First-principles data

pristine Ir(111), surface Ir atom (bonded to H and 9 Ir; level with the adsorbate-free surface's top heavy atom; one of 4 alike) beside reacted AsH3 (split into As (on Ir) and 3 × H (on Ir)), coverage 0.98 per nm² by RPBE ΔSCF on r2SCAN+rVV10 geometries (remark: its lab check passed, but had no case like this; other products may be lower) => Ir 4f7/2 BE (vs. E<sub>F</sub>, one-point calibration to experiment) 60.36 eV, Ir 4f7/2 chemical shift referenced to the substrate's own Ir 4f7/2 line -0.44 eV